W4H(N2)(N3)23 (P1)
functional: HSE06+D3
calculated E_gap: 2.62 eV

Ag5Al5BeCdTe12 (C2, no. 5)
functional: HSEsol
calculated E_gap: 1.91 eV

CrO12P2Sn2 (Pbcn, no. 60)
functional: r²SCAN+rVV10
calculated E_gap: 2.37 eV

O7Sr2Ta2 (Cmc21, no. 36)
functional: DD-r²SCANH with spin-orbit coupling
calculated E_gap: 5.45 eV
experimental value: O7Sr2Ta2 (Cmcm): band gap 4.6 eV (powder)

F27H24Mg8N6RuTl3 (P1, no. 1)
functional: HSE06
calculated E_gap: 4.18 eV

O17Si9 (P31, no. 144)
functional: HSE06
calculated E_gap: 3.52 eV

CoFe2 (P4/mmm, no. 123)
functional: r²SCAN
calculated E_gap: 0.00 eV

Ca3Ge2S2 (R-3m, no. 166)
functional: HSE06
calculated E_gap: 0.68 eV